DFT results

With r2SCAN+rVV10, we obtain for pseudomorphic Rh on a MoS2 monolayer (2 monolayers) a work function Φ of 4.51 eV, a shortest interfacial bond length to substrate S of 2.32 Å, an atoms-in-molecules (AIM) charge per atom of the first layer of 0.11 e, a size of the outermost atomic layer's Hirshfeld spin moment, per atom of 1.64 Bohr magnetons and a top-layer d-band centroid relative to the Fermi energy of -1.65 eV.
With rev-vdW-DF2, we obtain for an adlayer of acac on Ni/Si-terminated NiSi(010) (axes b < a < c) (1.16 nm² cell, acac: acetylacetonate) an eΦ at an adsorbate coverage of 3.5 per nm² of 3.21 eV, an average net Bader charge on each adsorbate at 3.5 nm^-2 of -1.36 e, an eΦ at an adsorbate coverage of 4.3 per nm² of 4.23 eV and an average net Bader charge on each adsorbate at 4.3 nm^-2 of -1.22 e.
Calculations on an adlayer of CH2CHCH2 on Mo(321) (1.11 nm² cell) with rev-vdW-DF2 yield an eΦ at an adsorbate coverage of 6.3 per nm² of 3.75 eV, an average net Bader charge on each adsorbate at 6.3 nm^-2 of -0.74 e, an eΦ at an adsorbate coverage of 7.2 per nm² of 3.75 eV and an average net Bader charge on each adsorbate at 7.2 nm^-2 of -0.66 e.
With rev-vdW-DF2, we obtain for Hf adatom layer on Hf/N-terminated HfN(100) (1.03 nm² cell) (remark: lies above a mixture of thinner and denser layers in rev-vdW-DF2; the program warned about an electronic state) an eΦ at an adsorbate coverage of 10.7 per nm² of 4.14 eV and an average net Bader charge on each adsorbate at 10.7 nm^-2 of 0.19 e.
With rev-vdW-DF2, we obtain for Cl/CoSi2(110) adlayer system with atomic Cl on the mixed Co/Si termination (1.21 nm² cell) an eΦ at an adsorbate coverage of 10.7 per nm² of 5.57 eV, an average net Bader charge on each adsorbate at 10.7 nm^-2 of -0.60 e, an eΦ at an adsorbate coverage of 13.2 per nm² of 5.50 eV and an average net Bader charge on each adsorbate at 13.2 nm^-2 of -0.59 e.
With PBEsol on rescaled r2SCAN geometries, we obtain for a free-standing 0.79 nm diameter [111] nanowire of TiN in Fm-3m (38 atoms per repeat, as Ti19N19) (remark: this method missed its lab check on elements' work functions) a work function of 3.23 eV.
Calculations on NH2/NiAl(110), Al/Ni-terminated surface (0.94 nm² cell) with rev-vdW-DF2 (remark: the surface itself rearranges; at best metastable in rev-vdW-DF2; may be far too high, as forms that rebuild the surface were set aside) yield an eΦ at an adsorbate coverage of 13.8 per nm² of 2.92 eV and an average net Bader charge on each adsorbate at 13.8 nm^-2 of -0.71 e.
Calculations on coherently strained Ti on Ru(0001) (3 monolayers) with r2SCAN+rVV10 yield a work function Φ of 4.59 eV, a shortest interfacial bond length to substrate Ru of 2.60 Å, a size of the outermost atomic layer's Hirshfeld spin moment, per atom of 0.85 Bohr magnetons and a top-layer d-band centroid relative to the Fermi energy of 1.34 eV.
With rev-vdW-DF2, we obtain for surface-bound HCOO on the (111) facet of platinum (1.29 nm² cell) an eΦ at an adsorbate coverage of 4.7 per nm² of 4.47 eV, an average net Bader charge on each adsorbate at 4.7 nm^-2 of -0.43 e, an eΦ at an adsorbate coverage of 6.2 per nm² of 4.16 eV, an average net Bader charge on each adsorbate at 6.2 nm^-2 of -0.43 e, an eΦ at an adsorbate coverage of 7.0 per nm² of 4.03 eV and an average net Bader charge on each adsorbate at 7.0 nm^-2 of -0.43 e.
Calculations on an adlayer of IrCp on Ir(111) (1.03 nm² cell) with rev-vdW-DF2 (remark: a forced packing, past saturation) yield an eΦ at an adsorbate coverage of 4.8 per nm² of 4.05 eV and an average net Bader charge on each adsorbate at 4.8 nm^-2 of 0.03 e.
Calculations on a freestanding (111) thin film (t = 0.84 nm) of AlPt in No. 198 (12 atomic layers, unlike faces with the top one Pt-terminated and cut 0.87 Å above the next Al layer) with r2SCAN (remark: this method missed its lab check on elements' work functions) yield an average work function of the top and bottom surfaces of 4.71 eV.
Calculations on a free-standing 2.97 nm thick (101) film of WSi2 in I4/mmm (30 atomic layers, both faces Si-terminated and cut 0.99 Å above the next W layer) with PBEsol on rescaled r2SCAN geometries (remark: this method missed its lab check on elements' work functions) yield a work function of 5.10 eV.
With r2SCAN, we obtain for a free-standing 1.84 nm thick (100) film of Al3Sc in Pm-3m (9 atomic layers, both faces Al-terminated) (remark: this method missed its lab check on elements' work functions) a work function of 4.43 eV.
With rev-vdW-DF2, we obtain for OH adlayer on Si-terminated MnP-type RhSi(011) (b < a < c) (1.58 nm² cell) (remark: the surface itself rearranges; at best metastable in rev-vdW-DF2) an eΦ at an adsorbate coverage of 13.9 per nm² of 4.65 eV and an average net Bader charge on each adsorbate at 13.9 nm^-2 of -0.76 e.
With rev-vdW-DF2//r2SCAN+rVV10, we obtain for Ru(0001), with a quarter layer of O in hcp hollows (2×2), after adsorbing 11.9 Cl per nm² (1.01 nm² cell) (remark: a rebuilt layer, which a real surface needn't reach; r2SCAN+rVV10 missed its lab check on level shifts) a work function Φ of 6.49 eV and a Φ(modified) − Φ(unmodified) of 1.05 eV.
With RPBE on rescaled PBEsol geometries, we obtain for an unsupported nanowire of diameter 0.87 nm with its axis along [2-1-10], made of Co in No. 194 (14 atoms per repeat) (remark: this method missed its lab check on elements' work functions) a work function of 4.31 eV.